Computed values

- CdF2(111) surface, top Cd atom (originally bonded to 7 F) carrying 1 NH3, 1.50 nm² supercell: r2SCAN+rVV10 Bader partial charge on the cadmium atom 1.46 e, combined Bader charge of the ligands 0.17 e, distance the Cd atom is displaced outwards 0.06 Å, minimum bond length of the Cd atom to the surface 2.29 Å, remaining back-bond count of the Cd atom to the surface 4